Formula & System & Method & Remark & Result \\
\hline
amorphous oxide of In and Ga in the atomic ratio 1:2 & O atom (of those within 4 Å) whose 1s level changes most at an O vacancy (charge 0) & r2SCAN with half a core hole & such values missed their lab check; a learned potential made the glass; some sites may ionize in a larger cell; some sites include a lasting rearrangement of the glass & shift in the O K-edge onset energy relative to the same atom in the defect-free structure, highest value among 33 sites 0.63 eV; variability (1 SD) of the O K-edge absorption threshold shift across 33 sites 0.36 eV; site-matched ΔE$_{0}$ of the O K edge onset relative to the pristine host, averaged over 4 sites bonded to 3 Ga -0.42 eV; mean shift of the O K-edge absorption onset for the 9 sites coordinated by 2 In and 1 Ga, relative to the same atom in the defect-free structure -0.37 eV; mean shift of the O K-edge absorption onset for the 3 sites coordinated by 2 In and 2 Ga, relative to the same atom in the defect-free structure -0.04 eV; mean shift of the O K-edge absorption onset for the 14 sites coordinated by 1 In and 2 Ga, relative to the same atom in the defect-free structure -0.28 eV \\
amorphous In-Ga-Zn oxide (In:Ga:Zn = 10:1:1) & O atom (neighbours Zn at 1.96 Å (which has 4 O), In at 2.15 Å (5 O), In at 2.27 Å (6 O), In at 2.33 Å (6 O); 2.14 Å from the defect) at an O vacancy (charge +2; the missing O was bonded to 2 In and 2 Zn; nearest metals Zn at 2.2 Å, In at 2.3 Å, In at 2.5 Å, Zn at 2.5 Å and In at 3.4 Å) & LAK with a full core hole on r2SCAN geometries & such values missed their lab check; a learned potential made the glass & E$_{onset}$(with defect) − E$_{onset}$(without defect) for the same atom's O K-edge absorption -0.27 eV; ΔE$_{centroid}$ (O K-edge XAS, relative to the same atom without the defect) -0.51 eV \\
amorphous oxide of In and Ga in the atomic ratio 1:1 & O atom (neighbours Ga at 1.99 Å (which has 5 O), In at 2.15 Å (5 O), In at 2.18 Å (6 O), In at 2.45 Å (5 O); 2.8 Å from the defect) at an O vacancy (charge +2; the missing O was bonded to 3 In; nearest metals In at 2.7 Å, In at 2.7 Å, Ga at 2.8 Å, In at 2.9 Å and In at 3.2 Å) & r2SCAN with half a core hole & such values missed their lab check; a learned potential made the glass & E$_{onset}$(with defect) − E$_{onset}$(without defect) for the same atom's O K-edge absorption -0.08 eV; ΔE$_{centroid}$ (O K-edge XAS, relative to the same atom without the defect) -0.16 eV \\
amorphous oxide of In and Zn in the atomic ratio 5:1 & O atom (neighbours In at 2.06 Å (which has 5 O), In at 2.16 Å (5 O), In at 2.32 Å (6 O); 2.36 Å from the defect) at an O vacancy (charge +2; the missing O was bonded to 4 In; nearest metals In at 2.1 Å, In at 2.2 Å, In at 2.4 Å, In at 2.8 Å and In at 3.6 Å) & r2SCAN with a full core hole & such values missed their lab check; a learned potential made the glass & E$_{onset}$(with defect) − E$_{onset}$(without defect) for the same atom's O K-edge absorption -1.16 eV; ΔE$_{centroid}$ (O K-edge XAS, relative to the same atom without the defect) 0.52 eV \\
amorphous phase of InGaZnO$_{4}$ (270 K/ps quench) & O atom (neighbours Ga at 1.89 Å (which has 4 O), Ga at 1.97 Å (4 O), In at 2.16 Å (4 O); 2.27 Å from the defect) at an O vacancy (charge +2; the missing O was bonded to 2 In and 1 Ga; nearest metals Ga at 2.1 Å, In at 2.4 Å, In at 2.8 Å, Ga at 3.5 Å and In at 3.8 Å) & r2SCAN with a full core hole & such values missed their lab check; a learned potential made the glass; includes a lasting rearrangement of the glass & E$_{onset}$(with defect) − E$_{onset}$(without defect) for the same atom's O K-edge absorption -0.07 eV; ΔE$_{centroid}$ (O K-edge XAS, relative to the same atom without the defect) 0.17 eV \\
In$_{2}$O$_{3}$ with an amorphous structure & O atom (of a hydroxyl; neighbours In at 2.11 Å (which has 6 O), In at 2.20 Å (6 O), In at 2.33 Å (6 O); H at 0.974 Å; 0.97 Å from the defect) at interstitial H (charge +1; as a hydroxyl; nearest metals In at 2.5 Å, In at 2.6 Å, In at 2.6 Å, In at 3.0 Å and In at 3.4 Å) & r2SCAN with half a core hole & such values missed their lab check; a learned potential made the glass & E$_{onset}$(with defect) − E$_{onset}$(without defect) for the same atom's O K-edge absorption 2.85 eV; ΔE$_{centroid}$ (O K-edge XAS, relative to the same atom without the defect) 1.36 eV \\
amorphous oxide of In and Zn in the atomic ratio 2:1 & O atom (neighbours In at 2.02 Å (which has 4 O), In at 2.08 Å (5 O), In at 2.32 Å (6 O), In at 2.44 Å (6 O); 2.48 Å from the defect) at an O vacancy (charge +2; the missing O was bonded to 3 In; nearest metals In at 2.3 Å, In at 2.3 Å, In at 2.4 Å, Zn at 3.1 Å and In at 3.6 Å) & LAK with a full core hole on r2SCAN geometries & such values missed their lab check; a learned potential made the glass & E$_{onset}$(with defect) − E$_{onset}$(without defect) for the same atom's O K-edge absorption -1.45 eV; ΔE$_{centroid}$ (O K-edge XAS, relative to the same atom without the defect) -0.38 eV \\
amorphous mixed oxide of indium, gallium and zinc in the atomic proportions 5:1:6 & O atom (neighbours Ga at 1.86 Å (which has 4 O), In at 2.13 Å (4 O), In at 2.19 Å (5 O); 1.49 Å from the defect) at an O vacancy (charge +2; the missing O was bonded to 2 In and 1 Ga; nearest metals Ga at 1.8 Å, In at 2.4 Å, In at 2.6 Å, Zn at 3.2 Å and In at 3.5 Å) & r2SCAN with a full core hole & such values missed their lab check; a learned potential made the glass & E$_{onset}$(with defect) − E$_{onset}$(without defect) for the same atom's O K-edge absorption 0.29 eV; ΔE$_{centroid}$ (O K-edge XAS, relative to the same atom without the defect) -0.30 eV \\
amorphous mixed oxide of indium, gallium and zinc in the atomic proportions 2:1:3 & O atom (neighbours Zn at 2.02 Å (which has 4 O), Zn at 2.04 Å (4 O), In at 2.12 Å (5 O), Zn at 2.21 Å (5 O); 2.69 Å from the defect) at an O vacancy (charge +2; the missing O was bonded to 2 In and 1 Zn; nearest metals Zn at 2.1 Å, In at 2.2 Å, In at 2.3 Å, In at 3.3 Å and Zn at 3.5 Å) & r2SCAN with a full core hole & such values missed their lab check; a learned potential made the glass & E$_{onset}$(with defect) − E$_{onset}$(without defect) for the same atom's O K-edge absorption -0.56 eV; ΔE$_{centroid}$ (O K-edge XAS, relative to the same atom without the defect) 0.55 eV \\
amorphous mixed oxide of indium, gallium and zinc in the atomic proportions 3:1:1 & O atom (neighbours Ga at 1.88 Å (which has 3 O), In at 2.07 Å (5 O), In at 2.10 Å (6 O); 2.94 Å from the defect) at an O vacancy (charge 0; the missing O was bonded to 2 In, 1 Ga and 1 Zn; nearest metals Ga at 1.4 Å, In at 2.0 Å, In at 2.2 Å, Zn at 2.6 Å and Ga at 3.2 Å) & r2SCAN with half a core hole & such values missed their lab check; a learned potential made the glass; it may ionize in a larger cell & E$_{onset}$(with defect) − E$_{onset}$(without defect) for the same atom's O K-edge absorption -0.82 eV; ΔE$_{centroid}$ (O K-edge XAS, relative to the same atom without the defect) -0.02 eV \\
amorphous mixed oxide of indium, gallium and zinc in the atomic proportions 1:4:1 & O atom (neighbours Ga at 1.84 Å (which has 4 O), Ga at 1.86 Å (4 O), Zn at 2.01 Å (4 O); 2.18 Å from the defect) at an O vacancy (charge +2; the missing O was bonded to 2 Ga and 1 Zn; nearest metals Ga at 2.0 Å, Ga at 2.3 Å, Ga at 2.6 Å, Zn at 2.7 Å and In at 3.4 Å) & r2SCAN with half a core hole & such values missed their lab check; a learned potential made the glass; includes a lasting rearrangement of the glass & E$_{onset}$(with defect) − E$_{onset}$(without defect) for the same atom's O K-edge absorption -0.62 eV; ΔE$_{centroid}$ (O K-edge XAS, relative to the same atom without the defect) -0.28 eV \\
amorphous mixed oxide of indium, gallium and zinc in the atomic proportions 1:2:1 & O atom (of a hydroxyl; neighbours Ga at 1.89 Å (which has 4 O), Ga at 1.97 Å (5 O); H at 0.984 Å; 0.98 Å from the defect) at interstitial H (charge +1; as a hydroxyl; nearest metals Ga at 2.3 Å, Ga at 2.4 Å, In at 2.8 Å, Ga at 2.9 Å and In at 3.0 Å) & r2SCAN with half a core hole & such values missed their lab check; a learned potential made the glass; includes a lasting rearrangement of the glass & E$_{onset}$(with defect) − E$_{onset}$(without defect) for the same atom's O K-edge absorption 2.02 eV; ΔE$_{centroid}$ (O K-edge XAS, relative to the same atom without the defect) 1.24 eV \\
Ga$_{2}$O$_{3}$ with an amorphous structure & O atom (neighbours Ga at 1.82 Å (which has 4 O), Ga at 1.94 Å (5 O), Ga at 1.98 Å (6 O); 2.28 Å from the defect) at an O vacancy (charge +2; the missing O was bonded to 3 Ga; nearest metals Ga at 2.1 Å, Ga at 2.1 Å, Ga at 2.2 Å, Ga at 3.1 Å and Ga at 3.1 Å) & r2SCAN with half a core hole & such values missed their lab check; a learned potential made the glass & E$_{onset}$(with defect) − E$_{onset}$(without defect) for the same atom's O K-edge absorption -0.45 eV; ΔE$_{centroid}$ (O K-edge XAS, relative to the same atom without the defect) -0.34 eV \\
amorphous mixed oxide of indium, gallium and zinc in the atomic proportions 1:3:2 & O atom (neighbours Ga at 1.84 Å (which has 4 O), Zn at 1.90 Å (3 O), Zn at 2.13 Å (4 O), In at 2.37 Å (6 O); 3.01 Å from the defect) at an O vacancy (charge +2; the missing O was bonded to 1 In, 1 Ga and 1 Zn; nearest metals Zn at 2.4 Å, In at 2.9 Å, Ga at 3.2 Å, Ga at 3.3 Å and Ga at 3.4 Å) & r2SCAN with a full core hole & such values missed their lab check; a learned potential made the glass & E$_{onset}$(with defect) − E$_{onset}$(without defect) for the same atom's O K-edge absorption -0.01 eV; ΔE$_{centroid}$ (O K-edge XAS, relative to the same atom without the defect) 0.13 eV \\
amorphous Ga-Zn oxide (Ga:Zn = 1:2) & O atom (neighbours Zn at 1.82 Å (which has 3 O), Zn at 1.93 Å (4 O), Zn at 1.95 Å (5 O); 3.61 Å from the defect) at an O vacancy (charge +2; the missing O was bonded to 2 Ga and 2 Zn; nearest metals Zn at 2.1 Å, Ga at 2.5 Å, Ga at 2.6 Å, Ga at 2.6 Å and Zn at 2.7 Å) & LAK with a full core hole on r2SCAN geometries & such values missed their lab check; a learned potential made the glass & E$_{onset}$(with defect) − E$_{onset}$(without defect) for the same atom's O K-edge absorption -0.31 eV; ΔE$_{centroid}$ (O K-edge XAS, relative to the same atom without the defect) 0.50 eV \\
amorphous mixed oxide of indium, gallium and zinc in the atomic proportions 3:2:1 & O atom (neighbours Ga at 1.89 Å (which has 3 O), Zn at 1.93 Å (4 O), In at 2.11 Å (5 O); 3.18 Å from the defect) at an O vacancy (charge 0; the missing O was bonded to 2 In, 1 Ga and 1 Zn; nearest metals Zn at 1.7 Å, Ga at 1.7 Å, In at 2.6 Å, In at 3.0 Å and In at 3.7 Å) & r2SCAN with half a core hole & such values missed their lab check; a learned potential made the glass & E$_{onset}$(with defect) − E$_{onset}$(without defect) for the same atom's O K-edge absorption -0.55 eV; ΔE$_{centroid}$ (O K-edge XAS, relative to the same atom without the defect) -0.04 eV \\
amorphous oxide of Ga and Zn in the atomic ratio 5:1 & O atom (of a hydroxyl; neighbours Ga at 1.91 Å (which has 4 O), Ga at 1.94 Å (5 O); H at 0.970 Å; 0.97 Å from the defect) at interstitial H (charge +1; as a hydroxyl; nearest metals Ga at 2.4 Å, Ga at 2.5 Å, Ga at 2.9 Å, Ga at 3.0 Å and Ga at 3.0 Å) & r2SCAN with a full core hole & such values missed their lab check; a learned potential made the glass & E$_{onset}$(with defect) − E$_{onset}$(without defect) for the same atom's O K-edge absorption 1.69 eV; ΔE$_{centroid}$ (O K-edge XAS, relative to the same atom without the defect) 1.09 eV \\
amorphous mixed oxide of indium, gallium and zinc in the atomic proportions 1:1:2 & O atom (neighbours Ga at 1.82 Å (which has 4 O), Zn at 1.93 Å (4 O), Ga at 1.93 Å (4 O); 2.91 Å from the defect) at an O vacancy (charge 0; the missing O was bonded to 2 In and 1 Ga; nearest metals Ga at 1.5 Å, In at 1.7 Å, In at 2.2 Å, Ga at 3.3 Å and Ga at 3.5 Å) & LAK with a full core hole on r2SCAN geometries & such values missed their lab check; a learned potential made the glass & E$_{onset}$(with defect) − E$_{onset}$(without defect) for the same atom's O K-edge absorption -0.40 eV; ΔE$_{centroid}$ (O K-edge XAS, relative to the same atom without the defect) 0.26 eV \\
amorphous In-Zn oxide (In:Zn = 1:2) & O atom (neighbours Zn at 1.94 Å (which has 4 O), Zn at 1.97 Å (3 O), Zn at 2.07 Å (4 O), Zn at 2.17 Å (5 O); 2.73 Å from the defect) at an O vacancy (charge +2; the missing O was bonded to 1 In and 3 Zn; nearest metals Zn at 2.0 Å, Zn at 2.2 Å, In at 2.4 Å, Zn at 2.7 Å and Zn at 3.3 Å) & r2SCAN with a full core hole & such values missed their lab check; a learned potential made the glass; includes a lasting rearrangement of the glass & E$_{onset}$(with defect) − E$_{onset}$(without defect) for the same atom's O K-edge absorption -0.27 eV; ΔE$_{centroid}$ (O K-edge XAS, relative to the same atom without the defect) 0.11 eV \\
amorphous In-Zn oxide (In:Zn = 1:3) & O atom (neighbours Zn at 1.91 Å (which has 3 O), Zn at 1.98 Å (4 O), Zn at 2.10 Å (4 O), In at 2.36 Å (5 O); 2.61 Å from the defect) at an O vacancy (charge 0; the missing O was bonded to 2 In and 2 Zn; nearest metals Zn at 1.8 Å, In at 2.2 Å, In at 2.2 Å, Zn at 2.4 Å and Zn at 3.1 Å) & r2SCAN with a full core hole & such values missed their lab check; a learned potential made the glass; it may ionize in a larger cell & E$_{onset}$(with defect) − E$_{onset}$(without defect) for the same atom's O K-edge absorption -0.31 eV; ΔE$_{centroid}$ (O K-edge XAS, relative to the same atom without the defect) -0.02 eV \\
amorphous oxide of In and Zn in the atomic ratio 1:5 & O atom (neighbours Zn at 1.93 Å (which has 3 O), Zn at 1.94 Å (4 O), Zn at 2.01 Å (4 O), Zn at 2.13 Å (4 O); 1.95 Å from the defect) at an O vacancy (charge +2; the missing O was bonded to 4 Zn; nearest metals Zn at 2.1 Å, Zn at 2.4 Å, Zn at 2.5 Å, Zn at 3.1 Å and Zn at 3.2 Å) & r2SCAN with half a core hole & such values missed their lab check; a learned potential made the glass; includes a lasting rearrangement of the glass & E$_{onset}$(with defect) − E$_{onset}$(without defect) for the same atom's O K-edge absorption 0.17 eV; ΔE$_{centroid}$ (O K-edge XAS, relative to the same atom without the defect) -0.40 eV \\
amorphous mixed oxide of indium, gallium and zinc in the atomic proportions 2:3:1 & O atom (of a hydroxyl; neighbours Zn at 1.97 Å (which has 4 O), In at 2.14 Å (5 O), In at 2.55 Å (6 O); H at 0.974 Å; 0.97 Å from the defect) at interstitial H (charge +1; as a hydroxyl; nearest metals Zn at 2.3 Å, Ga at 2.6 Å, In at 2.6 Å, In at 2.7 Å and Ga at 2.9 Å) & LAK with a full core hole on r2SCAN geometries & such values missed their lab check; a learned potential made the glass & E$_{onset}$(with defect) − E$_{onset}$(without defect) for the same atom's O K-edge absorption 2.67 eV; ΔE$_{centroid}$ (O K-edge XAS, relative to the same atom without the defect) 1.16 eV \\
amorphous In-Ga oxide (In:Ga = 1:5) & O atom (neighbours Ga at 1.86 Å (which has 4 O), Ga at 1.87 Å (5 O), In at 2.05 Å (5 O); 3.35 Å from the defect) at an O vacancy (charge 0; the missing O was bonded to 1 In and 2 Ga; nearest metals Ga at 1.3 Å, Ga at 1.4 Å, In at 2.6 Å, Ga at 3.3 Å and In at 3.7 Å) & LAK with a full core hole on r2SCAN geometries & such values missed their lab check; a learned potential made the glass & E$_{onset}$(with defect) − E$_{onset}$(without defect) for the same atom's O K-edge absorption -0.13 eV; ΔE$_{centroid}$ (O K-edge XAS, relative to the same atom without the defect) 0.45 eV \\
amorphous mixed oxide of indium, gallium and zinc in the atomic proportions 1:3:6 & O atom (of those within 4 Å) whose 1s level changes most at an O vacancy (charge 0) & r2SCAN with half a core hole & such values missed their lab check; a learned potential made the glass; some sites may ionize in a larger cell; some sites include a lasting rearrangement of the glass & site-averaged O K-edge onset shift ΔE$_{onset}$ (33 sites, relative to the same atom in the defect-free cell) -0.38 eV; lowest value over 33 sites of the oxygen K-edge X-ray absorption onset shift, referenced to the same atom without the defect -1.12 eV; shift in the O K-edge onset energy relative to the same atom in the defect-free structure, highest value among 33 sites 0.15 eV; variability (1 SD) of the O K-edge absorption threshold shift across 33 sites 0.29 eV; mean shift of the O K-edge absorption onset for the 3 sites coordinated by 1 Ga and 2 Zn, relative to the same atom in the defect-free structure -0.39 eV \\
amorphous oxide of Ga and Zn in the atomic ratio 2:1 & O atom (of a hydroxyl; neighbours Ga at 1.85 Å (which has 4 O), Ga at 2.09 Å (5 O); H at 0.987 Å; 0.99 Å from the defect) at interstitial H (charge +1; as a hydroxyl; nearest metals Ga at 2.3 Å, Ga at 2.4 Å, Ga at 2.6 Å, Zn at 2.6 Å and Zn at 3.0 Å) & r2SCAN with a full core hole & such values missed their lab check; a learned potential made the glass & E$_{onset}$(with defect) − E$_{onset}$(without defect) for the same atom's O K-edge absorption 1.10 eV; ΔE$_{centroid}$ (O K-edge XAS, relative to the same atom without the defect) 0.38 eV \\
amorphous In-Ga-Zn oxide (In:Ga:Zn = 3:1:2) & O atom (neighbours Ga at 1.93 Å (which has 4 O), Zn at 1.98 Å (4 O), In at 2.27 Å (5 O), In at 2.31 Å (6 O); 2.77 Å from the defect) at an O vacancy (charge +2; the missing O was bonded to 2 In, 1 Ga and 1 Zn; nearest metals In at 1.9 Å, Ga at 2.0 Å, In at 2.6 Å, In at 2.9 Å and Zn at 3.2 Å) & r2SCAN with a full core hole & such values missed their lab check; a learned potential made the glass; includes a lasting rearrangement of the glass & E$_{onset}$(with defect) − E$_{onset}$(without defect) for the same atom's O K-edge absorption 0.02 eV; ΔE$_{centroid}$ (O K-edge XAS, relative to the same atom without the defect) -0.06 eV \\